First-principles data

Q: What does r²SCAN+rVV10 give for (H3O)Sc(H5O2)F5·2H2O (Pc)?
A: The electrons per atom (filled shells, Sc 3d) is 1.0, the band centre from the valence band top (filled shells, Sc 3d) is -2.63 eV, the electrons per atom (filled shells, O 2p) is 5.0, the band centre from the valence band top (filled shells, O 2p) is -3.13 eV, the electrons per atom (filled shells, H 1s) is 0.4 and the band centre from the valence band top (filled shells, H 1s) is -6.15 eV.